Simulation summary

r2SCAN on r2SCAN+rVV10 geometries gives a Co atom (bonded to 5 C, and to 4 Mo of the surface) of intact adsorbed CoCp2 on bare Mo(110) (coverage 0.89 per nm²) (remark: partly dissociated, with a bond stretched by over 18%) a ground-state q_Bader(Co) of 0.03 e, a Co Bader charge (core-hole state, incl. hole charge) of -0.01 e and a number of electrons gained by the adsorbate on core-hole formation from Bader analysis, which overestimates the charge transfer of 0.93.